First-principles data

Calculations on PtNi₂Ta [Cmcm, orthorhombic] with r²SCAN yield a modulus of the nickel nuclear quadrupole coupling e²Qq/h of 14.7 MHz and a highest nuclear quadrupole resonance frequency of nickel of 8.01 MHz.
Calculations on Al₃LaSi [I4mm, tetragonal] with r²SCAN yield a shear modulus G of 33.0 GPa, a Young's modulus (Y) of 86.9 GPa, a Poisson ratio of 0.32, a density of 4.08 g/cc, a hydrostatic bulk modulus of 79.4 GPa and a universal elastic anisotropy index of 0.23.
With r²SCAN, we obtain for GaIr₄La₂As₃ [P4̄m2, tetragonal] an interband contribution to ε2 at 3 eV of 14 and an interband contribution to ε2 at 5 eV of 9.8.
Calculations on Ti6IrBi2 [P-62m] with r²SCAN yield a calculated fundamental gap including spin–orbit effects of 0.00 eV.
Calculations on ScY₂Ge₂ [P4/mbm, tetragonal] with r²SCAN yield an atomic volume of 22.9 Å^3/atom.
With r²SCAN, we obtain for Co₃MnSb₁₂ [R3̄, rhombohedral] an atomic volume of 24.0 Å^3/atom.
With r²SCAN, we obtain for Zn₆TiMg₂ [P6/mmm, hexagonal] a width of the photon-energy range with hyperbolic dispersion of 0.00 eV and an average interband contribution to Im(ε) in the 800–2500 nm range of 48.
Calculations on AgGeTeO₆ [C2/c, monoclinic] with r²SCAN yield an energy offset ΔE to the next same-spin valence band of 0.04 eV.
With r2SCAN+rVV10, we obtain for Rb2CdU3S8 [R3m] an abs(m_spin) on U (SOC) of 1.78 μB and a total spin mag. moment incl. SO coupling of 5.67 μB per formula unit.
With r²SCAN, we obtain for CaPdPb [Pnma] a reflectivity for light of wavelength 450 nm of 52 %, a reflectivity for light of wavelength 550 nm of 48 %, a reflectivity for light of wavelength 633 nm of 49 % and a reflectivity for light of wavelength 650 nm of 53 %.
Calculations on MnSr₃As₃ [Pnma, orthorhombic] with r2SCAN+rVV10 yield an average Bader charge of Sr of 1.40 e, an average Bader charge of Mn of 0.77 e and an average Bader charge of As of -1.66 e.
Calculations on BaHg4F12 [Im-3m] with r²SCAN yield an interband contribution to ε2 at 0.5 eV of 7.1, an interband contribution to ε2 at 0.75 eV of 1.7, an interband contribution to ε2 at 1 eV of 0.57, an interband contribution to ε2 at 1.25 eV of 0.25, an interband contribution to ε2 at 1.5 eV of 0.14 and an interband contribution to ε2 at 2 eV of 0.38.
With r2SCAN+rVV10, we obtain for C18H20Cl6N2O2Pt [P-1] an atomic volume of 11.1 Å^3/atom.
Calculations on SbPS₄ [C222₁, orthorhombic] with r2SCAN+rVV10 yield an energy above hull (E_hull) of 83 meV/atom, a cohesive energy of 3.34 eV atom⁻¹, a density of 3.04 g/cc and a ΔEf with SOC of -0.231 eV atom⁻¹.
Calculations on Mg₃BO₅H₂F [Pm, monoclinic] with r²SCAN yield an energy separation between the two highest valence bands of 0.05 eV.
With r²SCAN, we obtain for BaCu2Sn [P63/mmc] a modulus of the copper nuclear quadrupole coupling e²Qq/h of 32.3 MHz and a highest nuclear quadrupole resonance frequency of copper of 16.1 MHz.
With r2SCAN+rVV10, we obtain for C19H38O7 [P1] an enthalpy of formation of -0.39 eV atom⁻¹.
With r²SCAN, we obtain for Ga₅ZnCo₆ [Cmmm, orthorhombic] a shear modulus G of 96.7 GPa, a Young's modulus (Y) of 243 GPa, a Poisson ratio of 0.26, a density of 9.11 g/cc, a hydrostatic bulk modulus of 165 GPa and a universal elastic anisotropy index of 0.59.
With r²SCAN, we obtain for Zn₅Cu₄Ba₂ [C2/m, monoclinic] an atomic volume of 20.3 Å^3/atom.
With r2SCAN+rVV10, we obtain for Pd₂Ba₂As [C2/m, monoclinic] an average Bader charge of Ba of 1.23 e, an average Bader charge of Pd of -0.80 e and an average Bader charge of As of -0.87 e.
Calculations on Pd7AuAs2 [I4/mmm] with r²SCAN yield an average Bader volume per Pd atom of 16.5 Å3, an average Bader volume per Au atom of 18.0 Å3 and an average Bader volume per As atom of 14.4 Å3.
Calculations on C₁₀H₁₆ClN₂S₄Sb [P1̄, triclinic] with r2SCAN+rVV10 yield an effective mass of holes at an angle of 6° to [11̄0] of 11 m₀, an effective mass of holes at an angle of 29° to [110] of 17 m₀ and a hole eff. mass (11° from c) of 36 m₀.
Calculations on La2YZrAs4 [P2/m] with r2SCAN+rVV10 yield a CIELAB lightness of 69, an a* of -1, a colour coordinate b* of 2 and a CIELAB chroma C* of 3.
Calculations on C4H9Br2NO2 [P212121] with HSE06 yield a calculated smallest valence-to-conduction band separation at the same k-point of 5.66 eV, a calculated fundamental gap including spin–orbit effects of 5.52 eV and a calculated min. direct gap (incl. SOC) of 5.52 eV.